When Pd substituting for Mg (3-fold site) in Mg3BN3 in P63/mmc (1 in 24) is calculated with hybrid DFT (HSE06), the ΔE_sub is 3.61 eV.

We ran WC on the Te_S defect (site 4 of 4) in triclinic K4PdP2S8 in P-1, no. 2 (on 1 of 16 sublattice sites) (remark: doubtful: it includes the strain energy of another functional's geometry) and found that its ΔE_sub is 1.01 eV.

We ran DFT (LDA) on Bi substituting for Mg in MgCdZn2O4 in P-42m (1 in 4) (remark: doubtful: it includes the strain energy of another functional's geometry) and found that its ΔE_sub is 4.53 eV.

We ran r2SCAN+rVV10 on Ta substituting for Nb (site 1 of 5) in TiNb10 in C2/m (1 in 30) and found that its ΔE_sub is 0.02 eV.

We ran PET-OMat-S (machine-learned potential) on In substituting for Pd (6-fold site) in Pd7ZnAs2Te2 in C2/m (1 in 28) and found that its ΔE_sub is 0.75 eV.

We ran DFT (PBEsol) on the Sb_Sc defect in trigonal Sc2C in P-3m1, no. 164 (on 1 of 18 sublattice sites) and found that its ΔE_sub is 1.49 eV.

We ran DFT (r2SCAN) on Se substituting for Mg in MgGeP2 in I-42d (1 in 8) and found that its ΔE_sub is 3.00 eV.

When the Ta_Ga defect in zinc-blende GaAs in F-43m, no. 216 (on 1 of 16 sublattice sites) is calculated with PET-OMat-S (machine-learned potential), the ΔE_sub is 2.22 eV.

When the Si_O defect (site 1 of 3) in gamma-Ti3O5 in C2/c, no. 15 (on 1 of 20 sublattice sites) is calculated with DFT (r2SCAN), the ΔE_sub is 8.58 eV.

When the In_Zn defect in tetragonal ScHfRhZn in P4mm, no. 99 (on 1 of 8 sublattice sites) is calculated with DFT (r2SCAN), the ΔE_sub is 0.04 eV.

We ran DFT (r2SCAN) on the Fe_Ir defect in orthorhombic Sr2CaIr in Pnma, no. 62 (on 1 of 8 sublattice sites) and found that its ΔE_sub is 2.42 eV.

When the Ga_Al defect (site 1 of 3) in orthorhombic Y2Au3Al4Sn in C222, no. 21 (on 1 of 12 sublattice sites) is calculated with hybrid DFT (HSE06) (remark: doubtful: it includes the strain energy of another functional's geometry), the ΔE_sub is 0.33 eV.